Task: estimate the rVV10 result for monoclinic HfPt2Se8Sn (space group #10) (+2.4% axial strain in the [100] direction) (remark: without LO-TO splitting).
Answer: highest phonon wavenumber at q = 0 (without LO–TO splitting) 214 cm-1

Task: estimate the GGA-PBEsol result for rhombohedral BaCu4P2 (space group #166) (remark: without LO-TO splitting).
Answer: highest phonon wavenumber at q = 0 (without LO–TO splitting) 300 cm-1

Q: What does GGA-PBEsol give for rhombohedral AlB2Ga2P5 (space group #160) (remark: without LO-TO splitting)?
A: The highest phonon wavenumber at q = 0 (without LO–TO splitting) is 750 cm-1.

Q: What does r²SCAN give for LiTaIrAl (space group F-43m) (at 4 GPa) (remark: without LO-TO splitting)?
A: The highest phonon wavenumber at q = 0 (without LO–TO splitting) is 468 cm-1.

Task: estimate the MACE-MPA-0 (machine-learned potential) result for rhombohedral C2Cr2Nb (space group #166) (remark: without LO-TO splitting).
Answer: highest phonon wavenumber at q = 0 (without LO–TO splitting) 622 cm-1

Q: What does r²SCAN give for trigonal Ca2Se3Sn (space group #164) (remark: without LO-TO splitting)?
A: The highest phonon wavenumber at q = 0 (without LO–TO splitting) is 250 cm-1.

Q: What does GGA-PBEsol give for SrLa2HfO6 (space group R3) (remark: without LO-TO splitting)?
A: The highest phonon wavenumber at q = 0 (without LO–TO splitting) is 626 cm-1.

Task: estimate the GGA-PBEsol result for orthorhombic Cu2GaNi2Zr (space group #44) ((001)-plane biaxial strain: +1%, cell clamped out of plane) (remark: without LO-TO splitting).
Answer: highest phonon wavenumber at q = 0 (without LO–TO splitting) 360 cm-1